## clean TiN(100) surface, reaction Ru(PhEt)(Et-chd) → Ru(PhEt)* + Et-chd* (Ru(PhEt)(Et-chd) = (1-ethyl-1,4-cyclohexadiene)(ethylbenzene)ruthenium) at a full inhibitor layer of bis(dimethylamino)dimethylsilane (bound by SiMe2(NMe2)2 → SiC4H12N* + C2H6N*; 1.1 per nm²), less one molecule per cell,, 1.78 nm² cell
optB88-vdW//r2SCAN+rVV10 results
remark: not checked against measurements; from a constrained structure, not a true saddle; its electronic state is in doubt
ETS relative to the separated reactants: -0.69 eV
barrier height measured from the adsorbed state: 0.65 eV
inhibitor-induced shift in transition-state energy (inhibited minus uninhibited surface, each at its best site): -0.67 eV

## Si(111) with one H on each top Si atom, etch step (*Si)SiF3 + HCl(g) → *SiH + SiClF3(g) (HCl breaking the last Si-Si back bond; once the site has reacted with 2 HF), 1.15 nm² cell
ωB97M-V//r2SCAN+rVV10 results
remark: not checked against measurements; a better way to the gas may need less; other bonds change too; the product probably lies well above its usual form
E_des of the gaseous product: 0.28 eV

## hexagonal La2O3 [No. 164], lanthanum vacancy, charge 0, spin 1/2, about C1 symmetry, nucleus: La with 7 O at 2.27 to 2.86 Å, 3.35 Å from the atom with the most spin
HSE results
remark: a lower, rearranged state exists; the state is in doubt
Voronoi atomic spin population ρ: 0.004 electrons
PAW-sphere s spin population of the atom: 0.001 electrons
p-orbital spin population in the atom's PAW sphere: 0.004 electrons
Nd↑ − Nd↓ in the atom's PAW sphere: -0.001 electrons

## In_4 on the α-cristobalite SiO2(101) surface, surface F concentration 4.9 nm⁻², unreacted with the surface
r2SCAN+rVV10 results
remark: this method missed its lab check
energy of the heaped or upright form less the flat-lying form: 0.09 eV

## AlN [No. 186], wurtzite structure, under a constant hydrostatic pressure of 4 GPa, in tension along [0001], other stresses relaxed, stress and strain counted from the hydrostatic state
r²SCAN results
interatomic distance of the most elongated Al-N neighbor pair at 12.5% strain in tension: 2.068 Å
interatomic distance of the most elongated Al-N neighbor pair at 15% strain in tension: 2.135 Å
interatomic distance of the most elongated Al-N neighbor pair at 17.5% strain in tension: 2.224 Å
interatomic distance of the most elongated Al-N neighbor pair at 18.8% strain in tension: 2.275 Å
interatomic distance of the most elongated Al-N neighbor pair at 20% strain in tension: 2.331 Å

## wurtzite GaN, chromium dopant on a gallium site, charge +1, 2 unpaired electrons, no free-carrier scattering, 1e20 defects/cm³
PBEsol (partly with r2SCAN force constants) + T-matrix and Boltzmann transport results
remark: the same calculation in r2SCAN missed its lab check on dopants that give free carriers; the defect's scattering is probably a little low; leaves out scattering by the defect's spin or reorientation; the change in the bonds probably reaches beyond the atoms calculated; from a small supercell, whose images affect the defect strongly
mode-averaged phonon-defect scattering rate at 1 THz with only the interatomic force constants (IFCs) perturbed: 0.010 ns⁻¹
mode-averaged phonon-defect scattering rate at 1.5 THz with only the interatomic force constants (IFCs) perturbed: 0.055 ns⁻¹
mode-averaged phonon-defect scattering rate at 2 THz with only the interatomic force constants (IFCs) perturbed: 0.19 ns⁻¹
mode-averaged phonon-defect scattering rate at 3 THz with only the interatomic force constants (IFCs) perturbed: 1.1 ns⁻¹
mode-averaged phonon-defect scattering rate at 4 THz with only the interatomic force constants (IFCs) perturbed: 5.8 ns⁻¹
mode-averaged phonon-defect scattering rate at 6 THz with only the interatomic force constants (IFCs) perturbed: 17 ns⁻¹

## amorphous indium gallium zinc oxide with an atomic ratio of In:Ga:Zn = 3:1:1, O atom (neighbours Ga at 1.95 Å (which has 4 O), In at 2.15 Å (5 O), In at 2.18 Å (5 O), In at 2.25 Å (6 O)), defect-free, quenched sample 4, 1 eV broadening, energy scale calibrated to ZnO's measured peak
LAK with a full core hole on r2SCAN geometries results
remark: such values missed their lab check; a learned potential made the glass
O K-edge absorption onset at a cross section of 0.25 Mb: 532.13 eV
normalized first moment of the O K-edge XAS spectrum over 528–548 eV: 538.55 eV
O K-edge XANES peak energy (peak 1 of 3): 533.5 eV
O K-edge NEXAFS peak energy (2nd peak out of 3): 536.5 eV
E_peak (O K-edge absorption, peak 3 of 3): 538.4 eV

## InAs [No. 216], substitutional Sb solute on the As site at a coherent (111) twin boundary, a rotation twin, charge 0
HSE06 on r2SCAN geometries results
remark: not checked against measurements
E_seg at the site nearest the fault plane, negative for binding: -0.003 eV

## pristine monoclinic ZrO2(-111), reaction Zr(tfac)2* + Htfac(g) → Zr(tfac)3* + H* (on O) (tfac = trifluoroacetylacetonate) at a top Zr atom (originally bonded to 6 O), 1.33 nm² cell
ωB97M-V//r2SCAN+rVV10 results
remark: not checked against measurements; a state may be metastable; crowded by its periodic images; the last uptake includes an O atom's return to its site
reaction energy for uptake of the ligand: -0.42 eV

## Ag in the symmetric tilt Σ3(112)/[1-10] GB of fcc Cu, one solute atom per 0.63 nm²
RPBE results
remark: the same calculation in r2SCAN missed its lab check
lowest segregation energy, referenced to a substitutional site in bulk Cu (negative values favour segregation): -0.23 eV

## amorphous InGaZnO4 with a low mass density of 5.53 g cm⁻³, O atom (bonded to 2 In and 1 Zn; to 2 In and 2 Zn without the defect; 2.97 Å from the defect) at interstitial H (charge +1; as a hydroxyl; nearest metals Zn at 2.6 Å, In at 2.7 Å, In at 2.8 Å, Ga at 3.2 Å and Ga at 3.2 Å)
HSE06 on r2SCAN geometries results
remark: such values missed their lab check; a learned potential made the glass; includes a lasting rearrangement of the glass
¹⁷O quadrupole coupling C_Q (eQV_zz/h): -5.05 MHz

## reaction tmeda* → CH3N(CH3)CH2CHN(CH3)CH3* + H* on Si-terminated NiSi2(111), tmeda: tetramethylethylenediamine
rev-vdW-DF2 results
remark: this method missed its lab check; the barrier may be too low, as DFT didn't follow the whole path
barrier height from the adsorbed reactant to the transition state: 1.57 eV
transition-state energy relative to the gas-phase reactant: 0.05 eV

## Ta vacancy in a stack of amorphous HfO2 between TaN(001) electrodes, in the electrode's outer plane at interface 1, at a site bonded to 5 N + 1 O, 8.0×10¹³ per cm²
r²SCAN results
remark: one site in one model
shortest N-N distance across the vacancy: 3.10 Å

## TaC [No. 225], random substitution of carbon by chlorine, 5.8 per 100 lattice sites, or 12% of the C sites
GGA-PBEsol results
RMS atomic displacement from lattice sites: 0.20 Å
largest principal strain against the perfect crystal at equal volume (in any cell, uncertain by up to 2 points): 1.1 %

## amorphous ternary oxide containing indium and zinc in a mole ratio of 1 to 3, O atom (bonded to 1 In and 3 Zn; 3.08 Å from the defect) at an O vacancy holding one H (charge +1; as H on metal; the missing O was bonded to 2 In and 2 Zn; nearest metals Zn at 1.8 Å, In at 2.2 Å, In at 2.4 Å, Zn at 2.6 Å and Zn at 3.0 Å)
r²SCAN results
remark: such values missed their lab check; a learned potential made the glass
¹⁷O quadrupole coupling C_Q (eQV_zz/h): 2.50 MHz
EFG tensor asymmetry: 0.76

## amorphous ternary oxide containing indium and gallium in a mole ratio of 1 to 1, Ga atom (bonded to 4 O; 2.85 Å from the defect) at an O vacancy holding one H (charge +1; as H on metal; the missing O was bonded to 2 In and 1 Ga; nearest metals In at 1.8 Å, In at 2.0 Å, Ga at 2.8 Å, In at 3.6 Å and Ga at 3.7 Å)
r²SCAN results
remark: such values missed their lab check; a learned potential made the glass; includes a lasting rearrangement of the glass
NQCC C_Q for Ga-71: -18.6 MHz
EFG tensor asymmetry: 0.68

## gaseous GeBr3⁺, singlet, cation of: tribromogermyl radical
ωB97X-D3(BJ) results
harmonic wave number ν̃ of vibration 1 of 6 in order of increasing energy: 94 1/cm
harmonic wave number ν̃ of vibration 2 of 6 in order of increasing energy: 95 1/cm
harmonic wave number ν̃ of vibration 3 of 6 in order of increasing energy: 122 1/cm
harmonic wave number ν̃ of vibration 4 of 6 in order of increasing energy: 270 1/cm
harmonic wave number ν̃ of vibration 5 of 6 in order of increasing energy: 422 1/cm
harmonic wave number ν̃ of vibration 6 of 6 in order of increasing energy: 423 1/cm

## clean (0001) surface of ruthenium, reaction Hf(NMe2)4 → C8H23HfN4* + H* (by C-H scission; Hf(NMe2)4 = tetrakis(dimethylamido)hafnium) at a full inhibitor layer of methoxytrimethylsilane (bound by SiMe3(OMe) → SiC4H11O* + ½ H2; 2.5 per nm²), less one molecule per cell,, 1.57 nm² cell
r2SCAN+rVV10 results
remark: an unconfirmed saddle; the inhibitors move aside, over an unknown barrier
reacting C-H distance at the transition state: 1.52 Å
reacting C-Ru distance at the transition state: 2.26 Å
reacting H-Ru distance at the transition state: 1.62 Å

## gas-phase dissociative ionization e⁻ + Ga(tBu)3 → Ga(tBu)2⁺ + tBu + 2 e⁻
B2GP-PLYP-D3(BJ)//ωB97X-D3(BJ) results
remark: not checked against measurements
0 K thermochemical limit for the reaction: 8.08 eV

## the gas-phase dissociation EtCOOH → CH3CHC(O)OH + H, parent molecule: propionic acid
PBE0-D3(BJ)//ωB97X-D3(BJ) results
remark: not checked against measurements
BDE at 0 K: 3.76 eV

## a single Ir adatom on Ag(111)
GGA-PBEsol results
remark: the same calculation in r2SCAN+rVV10 missed its lab check on metal adatoms
adatom binding energy relative to the free atom (negative = bound): -3.865 eV

## bare NiAl(110), O atom (bonded to S, and to Al of the surface) of intact adsorbed SO2, coverage 1.08 per nm²
PBEsol ΔSCF on r2SCAN+rVV10 geometries results
remark: not checked against measurements
O 1s CLS vs. S-bonded O in gas-phase SO2 (WF of the adsorbate-free surface added): -4.08 eV

## amorphous indium gallium zinc oxide with an atomic ratio of In:Ga:Zn = 1:4:1, O atom (bonded to 3 Ga; 3.63 Å from the defect) at interstitial H (charge +1; as a hydroxyl; nearest metals Ga at 2.3 Å, Zn at 2.5 Å, Ga at 2.5 Å, Ga at 2.5 Å and Zn at 2.8 Å)
r²SCAN results
remark: not checked against measurements; a learned potential made the glass; without the cell's charged background, about 0.2 eV higher per unit of positive charge; with the core hole its sign may differ
initial-state contribution to the O 1s binding energy shift from the average over O atoms in the defect-free film: 0.16 eV
initial-state O 1s core-level binding energy shift relative to the same atom in the defect-free structure: 0.20 eV

## Sr3Ti2O7 member of the Ruddlesden-Popper homologous series, (001) film at -3% biaxial strain, space group Ccce, the ideal Ruddlesden-Popper cell's axes a ≤ b
GGA-PBEsol results
remark: not checked against measurements
lattice parameter along the a axis: 3.770 Å
lattice parameter b: 3.770 Å
c-axis lattice constant: 20.803 Å
volume per formula unit: 147.82 Å³
mean metal–anion–metal bridging angle between octahedra: 167.5 degrees

## pristine Mo(110) slab, band of the Ti-Cl stretch of Cl bonded to Mo and Ti (one mode per cell) at the reacting site after the step TiCl4 → TiCl3* + Cl*, 1.1 nm² cell
r2SCAN+rVV10 results
remark: the product may have lower forms
⟨d⟩ of the stretching bonds: 2.316 Å
bond-parallel Cartesian force constant k∥ between the two bonded atoms: 7.9 eV/Å²
proportion of the band due to the named motion: 75 %

## intermediate in the aqueous oxidation of the Si-Si bond of Si(SiH3)(OH)F-SiH3 (a cluster model of silicon) by peracetic acid, 3 further explicit waters, etchant at 1 mol/L, multistep oxidation; at this point: adduct
ωB97M-V/SMD//B3LYP-D4 results
Wiberg bond index (WBI) for the Si-Si bond to the departing group: 0.91
q_IAO(central Si): 1.12 e
IAO charge on the leaving Si: 0.31 e

## Zn/Ti co-substituted wurtzite AlN with cation-site fractions of 8.33% Zn and 8.33% Ti, (0001) film at -2% biaxial strain, one quasi-random Al40Zn4Ti4N48 cell
r2SCAN+rVV10 results
remark: this method missed its lab check
in-plane optical dielectric constant (perpendicular to c): 4.67
high-frequency dielectric constant parallel to the c axis: 5.09

## alpha-Si3N4, silver dopant on a silicon site, on the 6c site with 4 N neighbours at a mean 1.74 Å
r2SCAN with HSE06 band edges results
highest stable charge q: 1 e
lowest stable charge state q: -3 e

## chlorinated m-HfO2(-111) with 9.2 Cl/nm², reaction Hf(OCH3)2* + 2 Cl* → Hf vacancy + HfCl2(OCH3)2(g) at a top Hf atom (originally bonded to 4 O and 3 Cl), 1.31 nm² cell
ωB97M-V//r2SCAN+rVV10 results
remark: not checked against measurements; includes the strain of a crowded layer; may include a rearrangement of the surface
E_des of the etch product: 3.02 eV

## the reaction CNH2* → NH2* + C* on Si-terminated HfSi(210) (axes b < c < a)
rev-vdW-DF2 results
remark: not checked against measurements; the surface itself rearranges
ΔE_rxn (species adsorbed separately): 0.25 eV

## ferroelectric Pca2_1 Hf0.5Zr0.5O2(001) film sandwiched between W(110) electrodes under short-circuit conditions, 8 cation planes thick, ordered alloy, bcc W strained to fit the film, abrupt single-domain model, polarization counted from cubic fluorite, with Al in place of all the outermost cations and 1/2 O removed for each outermost cation at its top interface, polarized away from the top interface
LDA on r2SCAN+rVV10 geometries results
remark: not checked against measurements
n-type Schottky barrier shift at the top interface with respect to the stoichiometric case: 0.70 eV

## c-BN, interstitial hydrogen, charge -1, no free-carrier scattering, 1e20 defects/cm³
PBEsol (partly with r2SCAN force constants) + T-matrix and Boltzmann transport results
remark: the same calculation in r2SCAN missed its lab check on dopants that give free carriers; the defect's scattering is probably a little low
LTC at 300 K with the defect modelled as massless and altering only the interatomic force constants: 438 W/m-K